Computed values

formula; case; theory; remark; reaction enthalpy at 298 K [eV]
reaction Ir(CH2CHCHCH2)Cp(g) + 18 H2O(g) → Ir(s) + 9 CO2(g) + 47/2 H2(g); -; ωB97M(2) with measured sublimation enthalpies; the same calculation in ωB97M-V missed its lab check; 6.22
the reaction MoO2(acac)2(g) + 1/2 N2O(g) → Mo(s) + 7/2 CH3CHO(g) + 3 CO(g) + 1/2 N2(g); acac: acetylacetonate; CCSD(T) with measured sublimation enthalpies; -; 2.56
reaction Rh(acac)(cod)(g) + 53/2 O3(g) → Rh(s) + 13 CO2(g) + 7 H2(g) + 53/2 O2(g) + 5/2 H2O(g); acac: acetylacetonate, cod: 1,5-cyclooctadiene; CCSD(T) with measured sublimation enthalpies; -; -95.96
reaction Ru(C2H5)Cp(CO)2(g) + CH3OH(g) → Ru(s) + 7/2 C2H4(g) + 3 CO(g); -; CCSD(T) with measured sublimation enthalpies; -; 2.78
reaction Ti(N(CH3)2)3Cp(g) + 2 SiH3N(CH3)2(g) → TiSi2(s) + 5 CH3NCH2(g) + 5/2 C2H4(g) + 3 H2(g); -; ωB97M(2) with measured sublimation enthalpies and rev-vdW-DF2's formation energy of the solid; the same calculation in ωB97M-V missed its lab check; 6.15